Simulation summary

[GGA-PBEsol] HfSiO4 (space group P63mc): calculated smallest direct gap = 4.898 eV